Computed values

Crystal & System & Theory & Remark & Result \\
\hline
hydroxylated monoclinic HfO$_{2}$(-111), with 2.3 terminal OH and 2.3 bridging OH per nm² & reaction O-H* + NbCl5 → O-NbCl4* + HCl (first ligand exchange), 1.31 nm² cell & HSE06-D3(BJ)//r2SCAN+rVV10 & not checked against measurements; a surface atom is also pulled from its site; other bonds change too & reaction energy (from the separated reactants to the separated products) -1.89 eV; desorption energy of the gaseous product 0.67 eV \\
SiBr$_{3}$CH$_{3}$* dissociation into SiBr$_{3}$* + CH$_{3}$* on the silicon-terminated (210) surface of TiSi (b < c < a setting) & - & r2SCAN+rVV10//rev-vdW-DF2 & not checked against measurements & reaction energy (each species adsorbed separately) -0.66 eV \\
Al(CH$_{3}$)Cl(a) → Al(CH$_{3}$)(a) + Cl(a) on the Rh(100) facet & - & RPBE//rev-vdW-DF2 & this method puts whole depositions too far uphill & reaction energy (each species adsorbed separately) -0.48 eV \\
bare TiN(100) surface & reaction SiCl3* → SiCl2* + Cl* (further dissociation; following Si2Cl6 → SiCl3* + SiCl3*; the grafted Si is bonded to no atom of the surface; SiCl3 = trichlorosilyl), 1.16 nm² cell & r2SCAN+rVV10 & not checked against measurements; its electronic state is in doubt & reaction energy -0.02 eV \\
CH$_{2}$C(CH)CH$_{2}$* dissociation to CH$_{2}$CCH* + CH$_{2}$* on Ni$_{2}$Al$_{3}$(10-11)-Al & - & RPBE//rev-vdW-DF2 & not checked against measurements & reaction energy (each species adsorbed separately) -0.10 eV \\
normal-density SiO$_{2}$ continuous random network generated by bond switching & reaction Si-O + H2 → Si-H + H-O of one molecule with one Si-O bond, at one 1.64 Å bond picked for a low transition state, with the attacked Si bonded to 4 O, and the leaving O to 2 Si at an angle of 129° to the bond & r2SCAN+rVV10 & this method missed its lab check on reaction energies; the glass is a bond-switching model & reaction energy (from the free gas and the empty glass, negative if favourable) 1.16 eV \\
AlH(CH$_{3}$)$_{2}$Cl* → AlH(CH$_{3}$)Cl* + CH$_{3}$* on the Al/Cu-terminated η2-CuAl(001) surface, indexed with b < c < a & - & optB88-vdW//rev-vdW-DF2 & this method puts whole depositions too far uphill & reaction energy (each species adsorbed separately) -0.34 eV \\
the reaction SiH2Cl2* → SiH2Cl* + Cl* on Si-terminated CoSi2(111) precovered with 0.7 iPr-dad per nm² & 1.49 nm² cell, iPr-dad: 1,4-diisopropyl-1,4-diazabutadiene & optB88-vdW//rev-vdW-DF2 & not checked against measurements & reaction energy (each species adsorbed separately) -0.78 eV \\
N$_{2}$O* → N$_{2}$* + O* on Mo(110) already carrying 8.9 × 10¹⁴ Cl adatoms/cm² & 1.12 nm² cell & rev-vdW-DF2 & not checked against measurements; the layer rearranges into a higher form than its reference, and a lower one may exist; an adsorbed state may be short-lived & reaction energy (each species adsorbed separately) -2.74 eV \\
Si$_{22}$C$_{22}$O$_{33}$H$_{66}$ model of organosilicate glass (SiCOH) with a methyl-to-silicon ratio of 1 & reaction Si-CH3 + HBr → Si-Br + CH4 of one molecule with one Si-CH3 bond, at one 1.85 Å bond picked for a low product, with the attacked Si bonded to 2 O and 2 C, and the leaving C to 3 H and 1 Si at angles of 111°, 111° and 112° to the bond & rev-vdW-DF2 on r2SCAN+rVV10 geometries & the same calculation in r2SCAN+rVV10 missed its lab check on reaction energies; the glass is a bond-switching model & reaction energy (from the free gas and the empty glass, with the by-product removed to the gas, negative if favourable) -1.15 eV \\
reaction iPr-amd* → CH3CH(CH3)NC(CH3)NC(CH3)CH3* + H* on Al-terminated NiAl(100) & iPr-amd: N,N'-diisopropylacetamidinate & optB88-vdW//rev-vdW-DF2 & not checked against measurements & reaction energy (each species adsorbed separately) -0.20 eV \\
slab of Si(110) whose top-layer atoms are each capped with one H & etch step (*Si)(*SiH)2SiH → the surface without it + SiH2(g) (SiH2 leaving, with its neighbour's H), 1.25 nm² cell & HSE06-D3(BJ)//r2SCAN+rVV10 & r2SCAN+rVV10 missed its lab check on desorption; for the first to leave a perfect terrace & reaction energy (to the separated products) 5.98 eV \\
Langmuir–Hinshelwood reaction between NH$_{3}$* and Br* giving NH$_{2}$* and HBr* on Si-terminated HfSi(210) (axis convention b < c < a) & - & optB88-vdW//rev-vdW-DF2 & not checked against measurements & reaction energy (each species adsorbed separately) 1.74 eV \\
phosphosilicate glass with one P to eight Si (modelled as Si32P4O74) & reaction P=O + H2 → P(H)-OH of one molecule with one P=O bond, at one 1.45 Å bond picked for a low product, with the attacked P bonded to 4 O, and the double bond's O to 1 P & r2SCAN on r2SCAN+rVV10 geometries & the same calculation in r2SCAN+rVV10 missed its lab check on reaction energies; the glass is a bond-switching model & reaction energy (from the free gas and the empty glass, negative if favourable) 0.65 eV \\
the reaction Ir(acac)(CO)2* → Ir(CH3C(O)CHC(CH2)O)(CO)2* + H* on Ir(100) & acac: acetylacetonate & rev-vdW-DF2 & this method puts whole depositions too far uphill & reaction energy (each species adsorbed separately) -0.82 eV \\
TaCl dissociation (TaCl* → Ta* + Cl*) on TaSi$_{2}$(10-12), Si terminated, at a Cl precoverage of 5.2 per nm² & 1.53 nm² cell & RPBE//rev-vdW-DF2 & this method puts whole depositions too far uphill; the layer rearranges into a higher form than its reference, and a lower one may exist; the surface itself rearranges & reaction energy (each species adsorbed separately) 1.79 eV \\
surface reaction AlH(CH3)2F(ads) + RuF4(ads) → Ru(CH3)F4(ads) + AlH(CH3)F(ads) on Al/Ru-terminated RuAl(110) & - & r2SCAN+rVV10//rev-vdW-DF2 & this method puts whole depositions too far uphill; the energy of spin polarization is rev-vdW-DF2's; the slab's lower magnetic state isn't used & reaction energy (each species adsorbed separately) -0.47 eV \\
fluorine-passivated α-Al$_{2}$O$_{3}$(0001) with 15.3 fluorine atoms per nm² & ligand transfer F* + Al(CH3)3 → CH3* + AlF(CH3)2, which hands CH3 to a top Al atom (originally bonded to 3 O and 3 F; already with 2 CH3 in place of as many F), 1.37 nm² cell & RPBE//r2SCAN+rVV10 & not checked against measurements; a surface atom is also pulled from its site; other bonds change too & reaction energy (from the separated reactants to the separated products) 0.00 eV; reaction energy (from the separated reactants to the adsorbed products, before desorption) 0.37 eV; desorption energy of the gaseous product -0.37 eV \\
La$_{2}$O$_{3}$ in the amorphous state & reaction La-O + H2O → La-OH + H-O of one molecule with one La-O bond, lowest found in a search over such bonds & r2SCAN+rVV10 & this method missed its lab check on reaction energies; a learned potential made the glass; the search is unsure in glasses with a metal; the attacked bond doesn't fully break & reaction energy (from the free gas and the empty glass, negative if favourable) -2.15 eV \\
surface reaction N$_{2}$O_ads → N$_{2}$_ads + O_ads on Ru(0001) with 2.9 × 10¹⁴ cm⁻² of preadsorbed CH$_{2}$CHCH$_{2}$ & 1.02 nm² cell & optB88-vdW//rev-vdW-DF2 & not checked against measurements & reaction energy (each species adsorbed separately) -2.77 eV \\
step ZrF$_{4}$* + H* -> ZrF$_{3}$* + HF* over Al-terminated D0₂₃ ZrAl$_{3}$(110) & - & RPBE//rev-vdW-DF2 & this method puts whole depositions too far uphill & reaction energy (each species adsorbed separately) 2.24 eV \\
Si$_{40}$C$_{44}$H$_{60}$ model of a-SiC:H at 42 at% H & reaction Si-CH3 + HBr → Si-Br + CH4 of one molecule with one Si-CH3 bond, at one 1.86 Å bond picked as typical, with the attacked Si bonded to 4 C, and the leaving C to 3 H and 1 Si at angles of 107°, 113° and 114° to the bond & r2SCAN on r2SCAN+rVV10 geometries & the same calculation in r2SCAN+rVV10 missed its lab check on reaction energies; the glass is a bond-switching model & reaction energy (from the free gas and the empty glass, with the by-product removed to the gas, negative if favourable) -1.14 eV \\
the reaction CH3CH2OH* → CH3CHOH* + H* on Pt(111) & - & optB88-vdW//rev-vdW-DF2 & not checked against measurements & reaction energy (each species adsorbed separately) -0.20 eV \\
β-Si$_{3}$N$_{4}$(0001) (Cl: 6.0 nm⁻², NH: 6.0 nm⁻²) & etch step (*N)2(*NH)SiCl + HF(g) → (*N)2SiClF + *NH2 (HF breaking the Si-N back bond (to *NH)), 1.50 nm² cell & rev-vdW-DF2//r2SCAN+rVV10 & not checked against measurements; other bonds change too & reaction energy (from the separated reactants to the product, at the best site found) 1.24 eV \\
bond scission in Ta(CH$_{3}$)$_{3}$(NH$_{2}$)Cl$_{2}$* to give Ta(CH$_{3}$)$_{3}$Cl$_{2}$* and NH$_{2}$* on the N-terminated ε-TaN(10-11) slab & - & rev-vdW-DF2 & this method puts whole depositions too far uphill; a bond is so stretched that an adsorbate may be little more than its pieces; a pose with a barely broken bond is lower & reaction energy (each species adsorbed separately) -1.76 eV \\
the reaction Hf(cyclo[CCHCHCHCH])(NH)* → Hf(NH)* + cyclo[CCHCHCHCH]* on Hf/N-terminated HfN(100) & - & r2SCAN+rVV10//rev-vdW-DF2 & this method puts whole depositions too far uphill & reaction energy (each species adsorbed separately) 1.47 eV \\
CH$_{3}$C(C)CH* → CH$_{3}$CC* + CH* on the Al/Cu-terminated θ-CuAl$_{2}$(101) surface & - & r2SCAN+rVV10//rev-vdW-DF2 & not checked against measurements & reaction energy (each species adsorbed separately) 0.97 eV \\
reaction Ni(cyclo[CCHCHCHCH])* → Ni* + cyclo[CCHCHCHCH]* on Ni/Si-terminated NiSi(010) (axes b < a < c) & - & RPBE//rev-vdW-DF2 & this method puts whole depositions too far uphill & reaction energy (each species adsorbed separately) -0.02 eV \\
surface reaction C2(ad) → 2 C(ad) on the (Al,Co)-terminated CoAl(110) slab & - & RPBE//rev-vdW-DF2 & not checked against measurements; the program warned about an electronic state & reaction energy (each species adsorbed separately) -0.20 eV \\
Ti(CH$_{3}$)Cl(ads) → Ti(CH$_{3}$)(ads) + Cl(ads) on C54-TiSi$_{2}$(131) (Si/Ti termination, a < b < c) & - & rev-vdW-DF2 & this method puts whole depositions too far uphill & reaction energy (each species adsorbed separately) 1.04 eV \\
Si-rich a-SiN:H with 13 at.% H (Si$_{52}$N$_{56}$H$_{16}$ model) & reaction Si-Si + HCl → Si-Cl + H-Si of one molecule with one Si-Si bond, mean over 3 typical bonds & r2SCAN on r2SCAN+rVV10 geometries & the same calculation in r2SCAN+rVV10 missed its lab check on reaction energies; the glass is a bond-switching model; many such bonds gave no path; at some sites the attacked bond doesn't fully break & reaction energy (from the free gas and the empty glass, negative if favourable) 1.16 eV \\
bare β-Mo2N(001) & etch step *NH + HCl(g) → Cl (on 2 Mo) + *NH-H (HCl splitting its H-Cl bond; once the site has reacted with 1 HCl), 1.44 nm² cell & rev-vdW-DF2//r2SCAN+rVV10 & not checked against measurements; its electronic state is in doubt; r2SCAN+rVV10's magnetism here may be an artefact; the surface is metastable, as it has a lower form & reaction energy (from the separated reactants to the product) -1.20 eV \\